Calculated properties

formula & space group & system & theory & mean surface energy γ [J/m2] & tensile surface stress averaged over both faces and all in-plane directions [N/m] \\
\hline
AlIr$_4$Sc$_3$(011) surface & Pmmm & outermost layer ScIr, subsurface ScIr and IrAl and, on the other side, outermost layer ScIr, subsurface IrAl & DFT (r2SCAN) & 2.47 & 3.3 \\
AsCdGaS(10$\bar{1}$1) surface & R3m & outermost layer Cd, subsurface As and, on the other side, outermost layer S, subsurface Ga & DFT (r2SCAN) & 0.81 & 0.2 \\
SSc$_2$Te(01$\bar{1}$2) surface & R3m & outermost layer Te, subsurface Sc and, on the other side, outermost layer Sc, subsurface S, Sc and Te & DFT (r2SCAN) & 0.83 & 0.3 \\
cubic Laves phase Co$_2$Y(111) surface & Fd$\bar{3}$m & outermost layer Co, subsurface Y and, on the other side, outermost layer Y, subsurface 3 Co & DFT (r2SCAN) & 1.42 & 3.3 \\